{"compound": "ScRhTe (scandium rhodium telluride)", "space_group": "F-43m", "method": "r2SCAN+rVV10", "magnetic moment [Bohr magnetons per atom]": 0.00}
{"compound": "pyrochlore gadolinium hafnate(110) surface", "method": "PET-MAD", "E_ads(H2O, molecular) (MLIP energies and geometries) [eV]": -1.06}